{"compound": "LiBaAs", "space_group": "P6̄m2", "system": "+1.2% isotropic strain within the (0001) plane", "method": "RPBE", "lowest optical phonon at the zone centre (negative if imaginary) [cm⁻¹]": 74.69}
{"compound": "SrC₂-II", "space_group": "C2/c", "system": "uniaxially strained by -2% along [001]", "method": "DFT (PBE)", "lowest optical phonon at the zone centre (negative if imaginary) [cm⁻¹]": 60.43, "mean electronic relative permittivity": 3.535, "long-wavelength refractive index (mean over directions)": 1.880}
{"compound": "Cu₃Se₂Te", "space_group": "P3m1", "method": "PET-OMAD-S (machine-learned potential)", "lowest optical phonon at the zone centre (negative if imaginary) [cm⁻¹]": -34.60}
{"compound": "marcasite-type RuP₂", "space_group": "Pnnm", "method": "MACE-MPA-0+D3(BJ) (machine-learned potential)", "lowest optical phonon at the zone centre (negative if imaginary) [cm⁻¹]": 152.4}
{"compound": "Th₂Pd", "space_group": "I4/mcm", "method": "DFT (r2SCAN)", "lowest optical phonon at the zone centre (negative if imaginary) [cm⁻¹]": 60.46}
{"compound": "MoPb2", "space_group": "P6222", "method": "PET-MAD-S 1.6 (machine-learned potential)", "lowest optical phonon at the zone centre (negative if imaginary) [cm⁻¹]": 32.39}
{"compound": "In2ScAlO4", "space_group": "P-3m1", "method": "PBE+U", "lowest optical phonon at the zone centre (negative if imaginary) [cm⁻¹]": 39.19}
{"compound": "ZrTiCo2Bi2", "space_group": "P-4m2", "system": "on the lattice of ZrTiCo2Sb2", "method": "DFT (r2SCAN)", "lowest optical phonon at the zone centre (negative if imaginary) [cm⁻¹]": 81.00}
{"compound": "SnO₂", "space_group": "P3₂21", "system": "keeping the TiO₂ lattice", "method": "DFT (PBE)", "lowest optical phonon at the zone centre (negative if imaginary) [cm⁻¹]": 83.95}
{"compound": "LaOs₄Bi₁₂", "space_group": "Im3̄", "method": "PET-MAD-S 1.6 (machine-learned potential)", "lowest optical phonon at the zone centre (negative if imaginary) [cm⁻¹]": -25.27}
{"compound": "Na₂MgSn", "space_group": "P6₃/mmc", "method": "WC", "lowest optical phonon at the zone centre (negative if imaginary) [cm⁻¹]": 55.14}
{"compound": "Ti₂PdZn", "space_group": "P4/mmm", "system": "+2% isotropic strain within the (001) plane", "method": "MACE-MPA-0 (machine-learned potential)", "lowest optical phonon at the zone centre (negative if imaginary) [cm⁻¹]": 111.2}
{"compound": "Cd₅S₄Se", "space_group": "I4/mmm", "method": "PET-OMat-S (machine-learned potential)", "lowest optical phonon at the zone centre (negative if imaginary) [cm⁻¹]": 36.34}
{"compound": "YBiSbO₄Br", "space_group": "I4/mmm", "system": "-0.75% isotropic strain within the (001) plane", "method": "DFT (PBEsol)", "lowest optical phonon at the zone centre (negative if imaginary) [cm⁻¹]": 65.10}
{"compound": "CuAu-I ordered InGaAs₂", "system": "+0.75% isotropic strain within the (001) plane", "method": "vdW-DF-C09", "lowest optical phonon at the zone centre (negative if imaginary) [cm⁻¹]": 61.41}
{"compound": "Ge₃Si", "space_group": "C2/m", "system": "uniaxially strained by +2% along [001]", "method": "DFT (r2SCAN)", "lowest optical phonon at the zone centre (negative if imaginary) [cm⁻¹]": 67.99}
{"compound": "Sc2Ge2Te5", "space_group": "P-3m1", "system": "-3% biaxial strain in the (0001) plane, other dimensions held", "method": "DFT-LDA", "lowest optical phonon at the zone centre (negative if imaginary) [cm⁻¹]": 43.31}
{"compound": "Heusler LuCu2In", "space_group": "Fm-3m", "method": "DFT (PBEsol)", "lowest optical phonon at the zone centre (negative if imaginary) [cm⁻¹]": 117.4}
{"compound": "CdHgZnSe₃", "space_group": "P3m1", "method": "DFT (PBE)", "lowest optical phonon at the zone centre (negative if imaginary) [cm⁻¹]": 24.56}
{"compound": "HfTiN₂", "space_group": "P4/mmm", "system": "keeping the HfZrN₂ lattice", "method": "MACE-MPA-0 (machine-learned potential)", "lowest optical phonon at the zone centre (negative if imaginary) [cm⁻¹]": 113.5}
{"compound": "Hf₂ZrO₆", "space_group": "Immm", "method": "DFT (PBEsol)", "lowest optical phonon at the zone centre (negative if imaginary) [cm⁻¹]": 95.89}
{"compound": "LaB₃O₆", "space_group": "C2", "method": "DFT (PBE)", "lowest optical phonon at the zone centre (negative if imaginary) [cm⁻¹]": 79.75}
{"compound": "Y2GaN3", "space_group": "I4/mmm", "method": "DFT (PBEsol)", "lowest optical phonon at the zone centre (negative if imaginary) [cm⁻¹]": -250.5}
{"compound": "ScBiSe₂Te", "system": "ultrathin sheet", "method": "SevenNet-0 (machine-learned potential)", "lowest optical phonon at the zone centre (negative if imaginary) [cm⁻¹]": 30.93}